First-principles data

- C10H7O5W (space group No. 2): r²SCAN with spin–orbit coupling valence-band spin splitting 0.00 meV, valence-band spin-splitting constant 0.00 eV Å, conduction-band spin splitting 0.00 meV, conduction-band spin-splitting coefficient α 0.00 eV Å
- C10H6Cl6N2Zn (space group No. 117): r²SCAN with spin–orbit coupling valence-band spin splitting 0.00 meV, conduction-band spin splitting 0.00 meV
- PaBa2TlO6 (space group No. 12): r²SCAN with spin–orbit coupling valence-band spin splitting 0.00 meV, valence-band spin-splitting constant 0.00 eV Å, conduction-band spin splitting 0.00 meV, conduction-band spin-splitting coefficient α 0.00 eV Å
- BiI2Br (space group No. 12): r²SCAN with spin–orbit coupling valence-band spin splitting 0.00 meV, valence-band spin-splitting constant 0.00 eV Å, conduction-band spin splitting 0.00 meV, conduction-band spin-splitting coefficient α 0.00 eV Å
- K3LiPb2O6 (space group C2/m): r²SCAN with spin–orbit coupling valence-band spin splitting 0.00 meV, valence-band spin-splitting constant 0.00 eV Å, conduction-band spin splitting 0.00 meV, conduction-band spin-splitting coefficient α 0.00 eV Å
- TlSnHF6 (space group P1): r²SCAN with spin–orbit coupling valence-band spin splitting 0.00 meV, conduction-band spin splitting 8 meV, conduction-band spin-splitting coefficient α 0.17 eV Å
- laurionite-type barium hydroxychloride: r²SCAN with spin–orbit coupling valence-band spin splitting 0.00 meV, valence-band spin-splitting constant 0.00 eV Å, conduction-band spin splitting 0.00 meV, conduction-band spin-splitting coefficient α 0.00 eV Å
- CsRbMgBr4 (space group P21/m): r²SCAN with spin–orbit coupling valence-band spin splitting 0.00 meV, valence-band spin-splitting constant 0.00 eV Å, conduction-band spin splitting 0.00 meV, conduction-band spin-splitting coefficient α 0.00 eV Å
- C10H11MnO3 (space group No. 11): r²SCAN with spin–orbit coupling valence-band spin splitting 0.00 meV, valence-band spin-splitting constant 0.00 eV Å, conduction-band spin splitting 0.00 meV, conduction-band spin-splitting coefficient α 0.00 eV Å
- ZrCuAgS3 (space group No. 63): r²SCAN with spin–orbit coupling valence-band spin splitting 0.00 meV, valence-band spin-splitting constant 0.00 eV Å, conduction-band spin splitting 0.00 meV, conduction-band spin-splitting coefficient α 0.00 eV Å
- Zr2BrCl3 (space group P-6m2): r²SCAN with spin–orbit coupling valence-band spin splitting 59 meV, conduction-band spin splitting 7 meV
- Ca2Ge7O16 (space group P-4b2): r²SCAN with spin–orbit coupling valence-band spin splitting 0.00 meV, conduction-band spin splitting 0.00 meV
- ThKF5 (space group No. 15): r²SCAN with spin–orbit coupling valence-band spin splitting 0.00 meV, valence-band spin-splitting constant 0.00 eV Å, conduction-band spin splitting 0.00 meV, conduction-band spin-splitting coefficient α 0.00 eV Å
- Pa2Sr2O5Se2 (space group No. 139): r²SCAN with spin–orbit coupling valence-band spin splitting 0.00 meV, valence-band spin-splitting constant 0.00 eV Å, conduction-band spin splitting 0.00 meV, conduction-band spin-splitting coefficient α 0.00 eV Å
- bismuth oxysulfide (space group No. 58): r²SCAN with spin–orbit coupling valence-band spin splitting 0.00 meV, valence-band spin-splitting constant 0.00 eV Å, conduction-band spin splitting 0.00 meV, conduction-band spin-splitting coefficient α 0.00 eV Å
- C16H19ClO2S (space group P-1): r²SCAN with spin–orbit coupling valence-band spin splitting 0.00 meV, valence-band spin-splitting constant 0.00 eV Å, conduction-band spin splitting 0.00 meV, conduction-band spin-splitting coefficient α 0.00 eV Å
- CsGeICl2 (space group No. 8): r²SCAN with spin–orbit coupling valence-band spin splitting 0.00 meV, valence-band spin-splitting constant 0.26 eV Å, conduction-band spin splitting 0.00 meV
- Ce(HPO3)2 (space group P-3m1): r²SCAN with spin–orbit coupling valence-band spin splitting 0.00 meV, valence-band spin-splitting constant 0.00 eV Å, conduction-band spin splitting 0.00 meV, conduction-band spin-splitting coefficient α 0.00 eV Å
- SrGeN2 (space group No. 122): r²SCAN with spin–orbit coupling valence-band spin splitting 0.00 meV, conduction-band spin splitting 0.00 meV
- Zr5Mg2O12 (space group No. 2): r²SCAN with spin–orbit coupling valence-band spin splitting 0.00 meV, valence-band spin-splitting constant 0.00 eV Å, conduction-band spin splitting 0.00 meV, conduction-band spin-splitting coefficient α 0.00 eV Å
- low-temperature orthorhombic ammonia borane (NH3BH3): r²SCAN with spin–orbit coupling valence-band spin splitting 0.00 meV, conduction-band spin splitting 0.00 meV
- Al3Na7O8 (space group No. 2): r²SCAN with spin–orbit coupling valence-band spin splitting 0.00 meV, valence-band spin-splitting constant 0.00 eV Å, conduction-band spin splitting 0.00 meV, conduction-band spin-splitting coefficient α 0.00 eV Å
- BiCs3Se3 (space group No. 198): r²SCAN with spin–orbit coupling valence-band spin splitting 4 meV, conduction-band spin splitting 16 meV, conduction-band spin-splitting coefficient α 0.17 eV Å
- InScTe3 (space group No. 36): r²SCAN with spin–orbit coupling valence-band spin splitting 0.00 meV, valence-band spin-splitting constant 0.14 eV Å, conduction-band spin splitting 6 meV, conduction-band spin-splitting coefficient α 0.35 eV Å
- K6OSe2 (space group No. 164): r²SCAN with spin–orbit coupling valence-band spin splitting 0.00 meV, valence-band spin-splitting constant 0.00 eV Å, conduction-band spin splitting 0.00 meV, conduction-band spin-splitting coefficient α 0.00 eV Å
- Sr2ZrO4 (space group Pbam): r²SCAN with spin–orbit coupling valence-band spin splitting 0.00 meV, valence-band spin-splitting constant 0.00 eV Å, conduction-band spin splitting 0.00 meV, conduction-band spin-splitting coefficient α 0.00 eV Å
- silicon carbide (space group No. 156): r²SCAN with spin–orbit coupling valence-band spin splitting 0.00 meV, conduction-band spin splitting 0.00 meV
- IrLiCs2Cl6 (space group No. 164): r²SCAN with spin–orbit coupling valence-band spin splitting 0.00 meV, valence-band spin-splitting constant 0.00 eV Å, conduction-band spin splitting 0.00 meV, conduction-band spin-splitting coefficient α 0.00 eV Å
- ordered Ba0.8Sr0.2SnO3 (space group No. 166): r²SCAN with spin–orbit coupling valence-band spin splitting 0.00 meV, valence-band spin-splitting constant 0.00 eV Å, conduction-band spin splitting 0.00 meV, conduction-band spin-splitting coefficient α 0.00 eV Å
- Li2HPO4 (space group Pmn21): r²SCAN with spin–orbit coupling valence-band spin splitting 0.00 meV, conduction-band spin splitting 0.00 meV
- Ba4Si3Br2 (space group No. 14): r²SCAN with spin–orbit coupling valence-band spin splitting 0.00 meV, valence-band spin-splitting constant 0.00 eV Å, conduction-band spin splitting 0.00 meV, conduction-band spin-splitting coefficient α 0.00 eV Å
- AlGaBaSe4 (space group No. 125): r²SCAN with spin–orbit coupling valence-band spin splitting 0.00 meV, valence-band spin-splitting constant 0.00 eV Å, conduction-band spin splitting 0.00 meV, conduction-band spin-splitting coefficient α 0.00 eV Å